- (010)-oriented AlIn2P3 surface (space group #44), d_slab = 12.2 Å: HSE06@PBE electron affinity 3.78 eV
- 3R-tungsten disulfide (space group #160), 2D sheet, 2 monolayers: DFT (LDA) (remark: doubtful) electron affinity 4.13 eV
- (001)-oriented O3PdSr2 surface (space group #71), d_slab = 19.1 Å: DFT-r2SCAN electron affinity 2.37 eV
- GeSiN2O (space group P21), (100) surface, 4.8 Å film: HSEsol electron affinity 3.67 eV